Within DFT (r2SCAN), Cd substituting for Au (site 1 of 3) in La2Au4Ga3Si [C222] (1 in 12) is found to have a substitution energy of 0.5 eV.
Within DFT (PBEsol), Se_S (4-fold site) in barium cerium zinc sulfide (BaCe2ZnS5) [I4/mcm, tetragonal] (substitution level 1/20) is found to have a lattice constant a of 7.749 Å, a lattice constant c of 13.48 Å, a mean distance from the doped site to its 4 nearest neighbours of 2.980 Å and a change in volume per atom of 0.672 %.
Within DFT (PBEsol), a film with its surfaces parallel to the (110) planes of intermetallic ScIrGa2 (thickness: approx. 8 Å, indexing: ordered cell, substitution: Y for outermost Sc) is found to have a work function of 3.1 eV.
The (10-10) facet of barium strontium sulfide (Ba2SrS3) [P-3m1, trigonal] (7.6 Å thick film) was studied in DFT (r2SCAN), where its surface energy equals 0.9 J/m².
Within MACE-MPA-0+D3(BJ) (machine-learned potential), potassium silver zirconium sulfide (KAg3ZrS4) [P-43m, cubic] is found to have a Poisson's ratio (Hill average) of 0.439, a longitudinal speed of sound in a polycrystal of 3.305 km/s, a transverse speed of sound in a polycrystal of 1.094 km/s and an elastic Debye temperature of 124.2 K.
Within DFT (PBEsol), neutral Va_In (6-fold site) in indium gallium sulfide (In3Ga3S8) [Imm2, orthorhombic] (periodic cell with 28 atoms) is found to have a density of states within about 0.4 eV of the Fermi level of 0.105 states/eV per atom.
IrCu8 [I4/mmm] was studied in DFT (PBEsol), where its density of states within about 0.4 eV of the Fermi level equals 0.507 states/eV per atom.
an intermetallic TaPd2(001) slab [I4/mmm, tetragonal] (12.5 Å thick film) was studied in DFT-LDA (remark: doubtful: it includes the strain energy of another functional's geometry), where its surface energy equals 2.5 J/m².
nickel rhodium sulfide (NiRh2S4) [I4_1/amd, tetragonal] was studied in DFT (PBEsol), where its lattice constant a equals 6.768 Å and its lattice constant c equals 9.591 Å.
Within DFT-LDA, the (010) surface of Zr2NiCu [P21/m] (8.3 Å film) is found to have a work function of 4.1 eV.
Within MACE-MPA-0+D3(BJ) (machine-learned potential), CdInSbS [R3m] (remark: without LO-TO splitting) is found to have a top optical phonon of 269 cm⁻¹.
Within hybrid DFT (HSE06), lanthanum yttrium nickel germanide (LaYNi2Ge4) [Amm2, orthorhombic] is found to have a computed band gap of 0.0 eV.
Within HSEsol, an intermetallic Co4Ni3(0001) slab [P6_3/m, hexagonal] (5.9 Å thick film) is found to have a computed band gap of 0.0 eV.
The (100) surface of ScPdAg [I4mm] (8.5 Å film) was studied in DFT (r2SCAN), where its mean distance to the nearest neighbour equals 2.729 Å, its distance between the film's outermost nuclei equals 7.043 Å and its shortest distance between two atoms equals 2.640 Å.
Pb3S2Se [P21/m] was studied in r2SCAN+rVV10, where its mean electron mass equals 0.17 electron masses.
The (11-20) surface of MgZnGa [P-6m2] (13.0 Å film) was studied in DFT (r2SCAN), where its density of states within about 0.2 eV of the Fermi level equals 0.358 states/eV per atom.